Q: What does PBEsol give for the (010) facet of WP2 [#36] (11.1 Å film)?
A: The work function Φ is 4.9 eV.

Q: What does PBEsol give for the (11-20) facet of MgSiN2 [#166] (4.2 Å film)?
A: The ionization potential is 4.0 eV.

Task: estimate the LDA result for CsRbSnBrCl5 [Imm2].
Answer: formation enthalpy -1.7 eV/atom

Q: What does r²SCAN give for Si incorporated on the In sublattice (next to 3 As and 1 P) in CuPt-ordered InP0.5As0.5 [#160] (1 in 14)?
A: The computed max. energy gap near EF is 0.505 eV and the computed gap between the highest occupied and lowest unoccupied levels is 0.000 eV.

Q: What does HSE06 give for Fe incorporated on the W sublattice in ordered W0.5Mo0.5STe [#156] (1 in 4)?
A: The computed gap between the highest occupied and lowest unoccupied levels is 0.156 eV, the net spin magnetization integrated over the cell is 2 Bohr magnetons and the maximum site-projected spin moment is 3.140 Bohr magnetons.

Q: What does PET-MAD-S 1.6 (machine-learned potential) give for the (111) facet of fluorite CdF2 [#225] (12.7 Å film)?
A: The surface energy γ is 0.5 J m⁻².

Task: estimate the r²SCAN result for α-quartz-type BeF2 (remark: doubtful).
Answer: lattice parameter along the a axis 4.670 Å, cell length c 5.136 Å, average nearest-neighbor distance ⟨dNN⟩ 1.546 Å and minimum interatomic distance 1.546 Å
When it is measured, a = 4.75, c = 5.188 Å (quartz type).

Task: estimate the PBE result for the (010) surface of GaAl2Sb3 [Imm2] (19.8 Å film).
Answer: electron affinity 4.1 eV

Task: estimate the PBE result for the (110) facet of HfZrCN [#123] (4.6 Å film).
Answer: average nearest-neighbor distance ⟨dNN⟩ 2.230 Å, slab thickness between the outermost nuclei 2.426 Å and minimum interatomic distance 2.165 Å

Task: estimate the PET-OMAD-S (machine-learned potential) result for the (11-20) surface of B2NP [R3m] (7.3 Å film).
Answer: surface energy γ 0.8 J m⁻²

Task: estimate the LDA result for a neutral Al-on-In antisite defect in Sc3InAl2N6 [#99] (48-atom cell).
Answer: computed gap between the highest occupied and lowest unoccupied levels 0.187 eV

Q: What does PBE give for the (100) surface of TiFeB2 [Pmn21] (4.5 Å film) (remark: not the ground state)?
A: The work function Φ is 4.1 eV.